Computed values

* Cu2Pd3Sr in P6/mmm: r2SCAN meta-GGA mean density of states in a window of roughly ±0.4 eV centred on E_F 0.460 states/eV per atom
* Mo2Ti3Si3 in Amm2: r²SCAN+SOC mean density of states in a window of roughly ±0.4 eV centred on E_F 0.687 states/eV per atom
* zinc metagermanate in Pnma, (100)-oriented surface, film 7.6 angstroms in thickness: MS-B86bl IP 6.47 eV
* Fe2MnGe, (110) film, around 8 angstroms thick, outermost iron swapped out for cobalt: r2SCAN meta-GGA net spin moment 1.85 Bohr magnetons per atom
* Sn2Ga19P15Sb6 in Cm, close dopant pair: r²SCAN+rVV10 E_int of the pair (< 0 for attraction) -0.008 eV
* Mg2SeI2 in P-3m1: optB86b-vdW CBM effective mass 0.37 mₑ
* Y3CoTe in P21/m, (010) surface, 9.7 Å film: HSE06 hybrid DFT mean density of states in a window of roughly ±0.2 eV centred on E_F 0.565 states/eV per atom
* Ru3V2Zr in P4/mmm, (110)-oriented surface, film 4.2 angstroms in thickness: DFT (PBEsol) mean density of states in a window of roughly ±0.2 eV centred on E_F 0.844 states/eV per atom